First-principles data

Task: estimate the r2SCAN+D3(BJ) result for TaMo2ReS8 [Pmm2].
Answer: ΔH_f -0.96 eV per atom

Task: estimate the optB88-vdW result for Ti2WVO8 [Cmmm] (remark: not the ground state; doubtful: it includes the strain energy of another functional's geometry).
Answer: ΔH_f -2.90 eV per atom